- cubic Ca1 In1 La1 Sn1 [F-43m]: PBEsol energy of formation -0.6 eV per atom
- tetragonal Mo1 Nb1 Pt6 Zn4 [I4/mmm]: HSE06 energy of formation -0.7 eV per atom
- rhombohedral Al4 Ge2 La1 Ni1 [R-3m]: r²SCAN energy of formation -0.6 eV per atom
- monoclinic Ag1 Li1 O4 Th1 Tl2 [Cm]: r²SCAN+D4 energy of formation -1.9 eV per atom
- trigonal Ba1 Ca1 Ge2 Zn2 [P-3m1]: LAK (remark: doubtful: it includes the strain energy of another functional's geometry) energy of formation -0.5 eV per atom
- monoclinic Al3 In5 Sb8 [Cm]: LDA (remark: doubtful: it includes the strain energy of another functional's geometry) energy of formation -0.1 eV per atom
- trigonal As8 Cd1 Zn3 [P-3m1]: HSE06 energy of formation 0.1 eV per atom
- triclinic As1 Cd1 P3 Si2 Zn1 [P1]: PBEsol energy of formation -0.2 eV per atom
- TiCuAl4 [P3m1]: HSE06 (remark: doubtful: it includes the strain energy of another functional's geometry) energy of formation 0.0 eV per atom
- rhombohedral Be1 Hg1 S2 [R3m]: PBEsol energy of formation -0.5 eV per atom
- tetragonal K1 Li2 Na1 S2 [P4mm]: PBEsol energy of formation -1.2 eV per atom
- trigonal Cd5 Hg3 S8 [P3m1]: PET-OMat-S (machine-learned potential) energy of formation -0.5 eV per atom
- trigonal Br6 Rb1 Sn1 Y1 [P312]: r²SCAN+SOC energy of formation -1.8 eV per atom
- tetragonal Cu1 Ga1 Hg2 Te4 [I-42m]: LAK (remark: doubtful: it includes the strain energy of another functional's geometry) energy of formation -0.2 eV per atom
- monoclinic Al3 In1 S4 Se2 [Cm]: HSE06 energy of formation -1.0 eV per atom
- monoclinic Mg1 Pb2 Sn1 Te4 [P2/m]: AM05 (remark: doubtful: it includes the strain energy of another functional's geometry) energy of formation -0.4 eV per atom
- rhombohedral C1 Ga1 Nb2 [R-3m]: HSE06 (remark: doubtful: it includes the strain energy of another functional's geometry) energy of formation -0.6 eV per atom
- monoclinic Al1 Si2 Zr2 [C2/c]: PET-OMat-S (machine-learned potential) energy of formation -0.7 eV per atom
- Mg2TaO3 [P-3m1]: r²SCAN energy of formation -2.5 eV per atom
- tetragonal Nb1 Ni4 [I4/m]: optB86b-vdW (remark: doubtful: it includes the strain energy of another functional's geometry) energy of formation -0.2 eV per atom
- tetragonal Al2 Cu2 Hf1 Zn2 Zr1 [P-4m2]: PET-OMAD-S (machine-learned potential) energy of formation -0.3 eV per atom
- tetragonal Sn1 Te1 Tl2 [I-42d]: GAM energy of formation 0.1 eV per atom
- hexagonal Cu5 Si1 [P-62m]: PET-MAD-S 1.6 (machine-learned potential) energy of formation -0.1 eV per atom
- HfSnS2Se2 [Cm]: rVV10 energy of formation -0.9 eV per atom
- InAsS [P21/m]: HSE06 energy of formation -0.4 eV per atom
- trigonal Ba1 Ni1 O6 Ru1 [P312]: r²SCAN energy of formation -1.5 eV per atom
- Sc3Co [P63/mmc]: LDA (remark: doubtful: it includes the strain energy of another functional's geometry) energy of formation 0.0 eV per atom
- trigonal Ba1 La1 Si2 Zn2 [P-3m1]: LAK energy of formation -0.5 eV per atom
- cubic Li1 O4 Rb1 Se1 [F-43m]: r²SCAN energy of formation -1.6 eV per atom
- monoclinic Ag2 Pb2 Se3 [C2/m]: r²SCAN energy of formation -0.4 eV per atom
- NaTlCdS2 [C2/m]: BEEF-vdW energy of formation -0.8 eV per atom
- tetragonal Ge1 Sb4 Si1 Zn2 [I-4]: HSE06 energy of formation 0.0 eV per atom